Computed values

| Formula | Space group | Case | Method | Remark | Isotropic hyperfine parameter a for ²⁷Al [MHz] | ²⁷Al anisotropic hyperfine constant b (A∥ = a + 2b) [MHz] |
|---|---|---|---|---|---|---|
| wurtzite AlN | P63mc | Tc on Al's site, charge -2, spin 2, about Cs symmetry, nucleus: Al with 4 N at 1.81 to 1.90 Å, 3.24 Å from the atom with the most spin | PBEsol on HSE06 geometries | the isotropic part lacks core polarization | 5.76 | 0.53 |